Calculated properties

| formula | space group | case | method | computed band-gap energy [eV] | observed |
|---|---|---|---|---|---|
| InCrSe3 | R3m | - | r2SCAN+rVV10 | 0.00 | - |
| TiBAsO$_6$ | No. 3 | - | HSE | 5.66 | - |
| MnTc$_2$Ti | No. 225 | - | r²SCAN | 0.00 | - |
| TlPt2S3 | P-3m1 | - | GW (G0W0@r2SCAN) | 1.30 | - |
| Li3BF2 | P-6m2 | - | HSE | 0.41 | - |
| ScLa$_5$Sb$_3$ | No. 139 | - | r²SCAN | 0.00 | - |
| Rb$_3$CsS$_2$ | No. 26 | - | HSE | 3.19 | - |
| CdHg$_4$O$_5$ | No. 44 | - | HSE06+D3 | 1.88 | - |
| Bi$_2$Pd$_2$YLu | No. 115 | - | HSE | 0.00 | - |
| YRb$_3$O$_3$ | No. 12 | - | an optimally tuned hybrid with spin-orbit coupling | 4.73 | - |
| BaZnAlF7 | I4mm | - | HSE | 6.29 | - |
| KNbI6 | R-3 | - | HSE | 1.34 | - |
| Ga$_6$Au$_2$Co | No. 71 | - | r²SCAN | 0.00 | - |
| KHBPO$_5$ | No. 9 | - | HSE | 7.46 | - |
| YSe2 | P21/c | - | HSE | 0.50 | - |
| ZrNiS$_2$ | No. 10 | - | HSE | 0.00 | - |
| AuK$_2$P | No. 63 | - | HSE | 1.47 | - |
| ReLaBa$_2$O$_6$ | No. 87 | - | r²SCAN | 0.00 | - |
| CsYb2Br5 | I4/mcm | - | HSE | 3.48 | - |
| Ti$_5$K$_2$O$_8$N$_2$ | No. 12 | - | r2SCAN+rVV10 | 0.88 | - |
| NiFeLi$_4$Si$_6$ | No. 164 | - | r²SCAN | 0.00 | - |
| BiO$_2$ | No. 15 | - | HSE | 2.10 | optical gap 2.0 eV (monoclinic, powder, UV-Vis diffuse reflectance) |
| ThNa$_3$Cl$_7$ | No. 186 | start: r²SCAN | GW (G0W0@r2SCAN) | 7.42 | - |
| MnLi$_2$N$_2$ | No. 82 | - | HSE | 0.00 | - |